At the r2SCAN+SOC level, monoclinic RhIr2Te6 (C2/m, no. 12) shows a density of states within about 0.4 eV of the Fermi level of 0.275 states/eV per atom.